First-principles data

## 1T-platinum(IV) selenide [P$\bar{3}$m1, No. 164], -3% strain applied along the [1$\bar{1}$00] axis
optB88-vdW results
remark: doubtful: it relaxed to a cell whose proportions differ from the given one's by over 8%; without LO-TO splitting
maximum zone-center phonon frequency (no LO-TO splitting): 219 cm-1

## InB$_3$As$_4$ [P$\bar{4}$3m, No. 215]
DFT-PBEsol results
cell volume per atom: 17.0 Å³/atom